Simulation summary

AlGa<sub>2</sub>S<sub>3</sub> (space group #8) was studied in HSE06+D3(BJ) (remark: doubtful: it includes the strain energy of another functional's geometry), where its energy of mixing from GaS and AlS in the C2/m structure equals -7.851 meV/atom.